First-principles data

Cs2GaH3P4O14 in P21/c, no. 14 by r²SCAN → bulk/shear modulus ratio 1.75, P-wave velocity VP 3.98 km s⁻¹, transverse sound velocity 2.27 km s⁻¹, average speed of sound 2.52 km s⁻¹, TD 310 K, amorphous limit of the lattice thermal conductivity 0.81 W m-1 K-1
BaGeSi3O9 in P-6c2 by r²SCAN → ΔEf -2.87 eV/atom